DFT results

formula, symmetry, case, functional, remark, result
SrCaN4, C2, -1% uniaxial strain along [010], DFT-PBEsol, -, volume per atom 14 Å3/atom
Zn4WHf, "F-43m, No. 216", -, DFT-r2SCAN, -, a-axis lattice constant 7.060 Å; ρ_calc 11.77 g cm⁻³; average nearest-neighbour interatomic distance 2.631 Å
In2Au2TeSe3, "C2, No. 5", -, SCAN+rVV10, doubtful, m_h* (harmonic average over directions) 0.765 mₑ
BiCuRb2, "Cmcm, No. 63", -, DD-r²SCANH+SOC, -, calculated E_gap 1.5 eV